Simulation summary

1. magnesium cadmium sulfide MgCdS2 (R3m), +1% [0001] uniaxial strain, lateral dimensions fixed: evGW0@r²SCAN calculated band-gap energy 3.43 eV
2. thallium copper sulfide TlCuS (P4/nmm): rVV10 cell volume per atom 21.6 Å³ per atom
3. Ti3InB (Pm-3m): mBEEF calculated band-gap energy 0.00 eV
4. lithium titanium fluoride Li2TiF6 (P-31m), in the Li2HfF6 lattice: GW (G₀W₀@HSE06) calculated band-gap energy 9.52 eV
5. Sc6CuAuIn4 (I4/mmm), -3% biaxial strain in the (001) plane: hybrid DFT (HSE06) D(E) averaged from about 0.4 eV below to about 0.4 eV above E_F 0.581 states/eV per atom, average in-plane stress (σ_xx + σ_yy)/2 (tensile > 0) -2.305 GPa
6. Mg3AgCu2 (P-3m1): AM05 D(E) averaged from about 0.2 eV below to about 0.2 eV above E_F 0.304 states/eV per atom
7. sodium zinc iridium hydride NaZnIrH6 (F-43m): DFT (r2SCAN) D_calc 6.316 g cm⁻³, ⟨d_NN⟩ 1.813 angstrom, lattice parameter along the a axis 6.705 angstrom, ⟨d_NN⟩ (Zn site, 12-fold coordination) 2.371 angstrom
8. strontium gold palladium silicide SrAuPdSi2 (I-4m2): TM formation energy per atom -0.62 eV atom⁻¹
9. gallium aluminum antimonide GaAl4Sb5 (Cm): hybrid DFT (HSE06) cell volume per atom 29.3 Å³ per atom
10. AlGa4P3Sb2 (R3m), in the Ga4AlAs3Sb2 lattice: HISS calculated minimum direct band gap 0.504 eV
11. Al2NP (P-4m2): GW (G₀W₀@r²SCAN) calculated band-gap energy 2.51 eV
12. LaNiPdAs2 (I-4m2), +1.5% biaxial strain in the (110) plane: HISS cell volume per atom 18.3 Å³ per atom
13. calcium platinum nickel silicide CaPtNiSi2 (I-4m2): hybrid DFT (HSE06) lowest zone-center optical phonon frequency (negative if imaginary) 126.5 1/cm
14. In4AsSb3 (P3m1): LAK (remark: doubtful: it includes the strain energy of another functional's geometry) formation energy per atom -0.32 eV atom⁻¹
15. intermetallic Ti4Cr (I4/m), +3% (001) biaxial strain: hybrid DFT (HSE06) lowest zone-center optical phonon frequency (negative if imaginary) 118.7 1/cm
16. half-Heusler PtHfGe, +3.6% [001] uniaxial strain, lateral dimensions fixed: DFT-PBEsol E_strain 15.94 meV atom⁻¹, uniaxial stress (tension positive) 7.411 GPa
17. indium magnesium fluoride InMgF3 (Pm-3m): vdW-DF-cx orientationally averaged effective hole mass (harmonic average) 1.394 m₀, Voigt–Reuss–Hill shear modulus 39.98 GPa, E_Hill 102.2 GPa, second-order elastic constant C11 129.3 GPa, second-order elastic constant C12 50.63 GPa
18. In4BAs3Sb2 (Cm): DFT (r2SCAN) cell volume per atom 27.4 Å³ per atom
19. molybdenum silicide Mo2Si (P-31m): hybrid DFT (HSE06) cell volume per atom 17.3 Å³ per atom
20. potassium gold oxide KAuO2 (C2/m): HSE06+BSE median energy of optical transitions 6.474 eV
21. tin germanide Sn3Ge2 (Imm2), under an applied pressure of 0.5 GPa: DFT-PBEsol (remark: without LO-TO splitting) maximum zone-center phonon frequency (no LO-TO splitting) 228 1/cm
22. MgZnO2 (I41/amd), -0.75% biaxial strain in the (001) plane: PET-MAD-S 1.6+D3(BJ) (machine-learned potential) E_strain 0.978 meV atom⁻¹, average in-plane stress (σ_xx + σ_yy)/2 (tensile > 0) -2.271 GPa
23. Ba2NaSbO (P4/mmm): MACE-MPA-0 (machine-learned potential) second-order elastic constant C44 28.49 GPa, Poisson's ratio (Voigt–Reuss–Hill average) 0.236, polycrystalline longitudinal sound velocity 3.906 km/s, shear sound speed (polycrystalline) 2.296 km/s, elastic-constant Debye temperature T_D 245.7 K
24. Au4Li (I4/mmm): PET-OMat-S (machine-learned potential) Voigt–Reuss–Hill shear modulus 17.04 GPa, E_Hill 48.04 GPa, second-order elastic constant C11 134.3 GPa, second-order elastic constant C12 77.17 GPa, second-order elastic constant C13 84.25 GPa, second-order elastic constant C33 83.72 GPa